First-principles data

compound	symmetry	case	method	remark	result
TiPtSSe$_{3}$	Pm, no. 6	+1.5% (100) biaxial strain	r2SCAN+D3(BJ)	-	ΔE vs. the undeformed cell 4.469 meV per atom; half-trace of the in-plane stress tensor (compression negative) 2.230 GPa
MgCdZn$_{2}$S$_{4}$	R3m, no. 160	under uniaxial strain of -3.6% in the [11-20] direction	DFT (PBEsol)	-	ΔE vs. the undeformed cell 6.105 meV per atom; uniaxial stress (tension positive) -2.568 GPa
Li$_{2}$Ba$_{2}$ZrS$_{5}$	C2/m, no. 12	-0.5% (001) biaxial strain	DFT (PBEsol)	-	ΔE vs. the undeformed cell 0.364 meV per atom; half-trace of the in-plane stress tensor (compression negative) -0.524 GPa
Li$_{4}$Cl$_{3}$Br	Pm-3m, no. 221	under biaxial strain of +2.4% in the (001) plane, other dimensions fixed	r2SCAN meta-GGA	-	ΔE vs. the undeformed cell 4.507 meV per atom; half-trace of the in-plane stress tensor (compression negative) 1.577 GPa
Cs$_{3}$NaMoWO$_{8}$	P3m1, no. 156	-0.5% (0001) biaxial strain	r2SCAN meta-GGA	-	ΔE vs. the undeformed cell 0.215 meV per atom; half-trace of the in-plane stress tensor (compression negative) -0.334 GPa
CaZrGeO$_{5}$	C2/c, no. 15	+1.6% (001) biaxial strain	r2SCAN meta-GGA	-	ΔE vs. the undeformed cell 4.343 meV per atom; half-trace of the in-plane stress tensor (compression negative) 3.172 GPa
Ag2Ga2SeSTe2	#5	-0.5% biaxial strain in the (001) plane	DFT-LDA	-	ΔE vs. the undeformed cell 0.289 meV per atom; half-trace of the in-plane stress tensor (compression negative) -0.383 GPa
B4P3N	Imm2	+3% biaxial strain in the (010) plane, other dimensions held	rVV10	-	ΔE vs. the undeformed cell 43.49 meV per atom; half-trace of the in-plane stress tensor (compression negative) 14.48 GPa
Hg$_{3}$Zn$_{5}$S$_{5}$Se$_{3}$	P3m1, no. 156	-2.4% (0001) biaxial strain	PET-OMAD-S (machine-learned potential)	-	ΔE vs. the undeformed cell 8.933 meV per atom; half-trace of the in-plane stress tensor (compression negative) -2.716 GPa
In5As2Sb3	Imm2	-3% biaxial strain in the (001) plane	r2SCAN+D4	-	ΔE vs. the undeformed cell 13.13 meV per atom; half-trace of the in-plane stress tensor (compression negative) -2.261 GPa
HfSnS$_{4}$	P-3m1, no. 164	+0.5% (0001) biaxial strain	r2SCAN+D3(BJ)	-	ΔE vs. the undeformed cell 0.539 meV per atom; half-trace of the in-plane stress tensor (compression negative) 0.853 GPa
ZrO2	P42/nmc	+4.5% shear strain between [100] and [001]	r2SCAN meta-GGA	-	ΔE vs. the undeformed cell 2.070 meV per atom; τ$_{shear}$ 1.253 GPa
Cs$_{2}$P$_{2}$SO$_{5}$	Imm2, no. 44	-1% (001) biaxial strain	DFT (PBEsol)	-	ΔE vs. the undeformed cell 0.460 meV per atom; half-trace of the in-plane stress tensor (compression negative) -0.318 GPa
Ba2WO5	Pnma	+3.6% uniaxial strain along [100]	DFT (PBEsol)	-	ΔE vs. the undeformed cell 4.971 meV per atom; uniaxial stress (tension positive) 2.446 GPa
ZrMo$_{2}$O$_{8}$	Pmn2$_{1}$, no. 31	under uniaxial strain of +1% in the [001] direction	DFT (PBEsol)	-	ΔE vs. the undeformed cell 0.489 meV per atom; uniaxial stress (tension positive) 0.867 GPa
CGe2Si5	I-42m	+0.75% shear strain between [110] and [001]	r2SCAN meta-GGA	-	ΔE vs. the undeformed cell 0.306 meV per atom; τ$_{shear}$ 0.739 GPa
CuBC4N4	P-43m	+1.2% biaxial strain in the (111) plane	r2SCAN+D3(BJ)	-	ΔE vs. the undeformed cell 0.721 meV per atom; half-trace of the in-plane stress tensor (compression negative) 0.647 GPa
B$_{2}$NP	P-4m2, no. 115	+1.2% (110) biaxial strain	r2SCAN meta-GGA	-	ΔE vs. the undeformed cell 4.098 meV per atom; half-trace of the in-plane stress tensor (compression negative) 6.546 GPa
rock-salt InN	-	-1.6% (110) biaxial strain	DFT (PBEsol)	-	ΔE vs. the undeformed cell 7.565 meV per atom; half-trace of the in-plane stress tensor (compression negative) -6.159 GPa
GaAlAs$_{2}$	P3m1, no. 156	+0.5% (0001) biaxial strain	optPBE-vdW	-	ΔE vs. the undeformed cell 0.497 meV per atom; half-trace of the in-plane stress tensor (compression negative) 0.733 GPa
PtNiCuAl$_{3}$	P3m1, no. 156	+2.4% strain along [1-100], no Poisson relaxation	DFT (PBEsol)	doubtful	ΔE vs. the undeformed cell 5.862 meV per atom
palmierite-type Ba$_{3}$Nb$_{2}$O$_{8}$	-	-1% (10-10) biaxial strain	r2SCAN meta-GGA	-	ΔE vs. the undeformed cell 1.622 meV per atom; half-trace of the in-plane stress tensor (compression negative) -1.498 GPa
LuCoC$_{2}$	Amm2, no. 38	sheared by +0.75% between the [001] and [010] axes	PET-OMat-S (machine-learned potential)	-	ΔE vs. the undeformed cell 0.290 meV per atom; τ$_{shear}$ 1.087 GPa
alpha-quartz GeO$_{2}$	P3$_{1}$21, no. 152	-3% (0001) biaxial strain	DFT-LDA	-	ΔE vs. the undeformed cell 5.954 meV per atom; half-trace of the in-plane stress tensor (compression negative) -2.647 GPa